DFT results

According to LAK with a full core hole on r2SCAN geometries, an O atom (of a hydroxyl; neighbours In at 2.09 Å (which has 5 O), Zn at 2.09 Å (4 O), In at 2.27 Å (6 O); H at 1.001 Å; 1.0 Å from the defect) at interstitial H (charge +1; as a hydroxyl; nearest metals In at 2.4 Å, In at 2.7 Å, Zn at 2.8 Å, Ga at 2.8 Å and In at 2.9 Å) in InGaZnO4 with an amorphous structure (broadened by 1 eV, energy scale aligned to the experimental peak of ZnO) (remark: such values missed their lab check; a learned potential made the glass) has a X-ray absorption onset E_onset at the O K edge (0.25 Mb criterion) of 533.46 eV, an O K-edge absorption centroid position in the 528–548 eV window of 539.50 eV, an energy of the 1st of 4 peaks in the oxygen K-edge X-ray absorption spectrum of 537.3 eV, an energy of the 2nd of 4 maxima in the oxygen K-edge X-ray absorption spectrum of 538.7 eV, a hν at O K-edge XAS peak 3 of 4 of 542.5 eV and an E_peak (O K-edge XAS, peak 4 of 4) of 546.5 eV.